Simulation summary

Crystal & Symmetry & Method & Energy of mixing ΔE_mix (reference states: TiC and VC, both in space group Fm-3m) [meV per atom] \\
\hline
TiV3C4 & Pm-3m, cubic & RPA@r²SCAN & 2.802 \\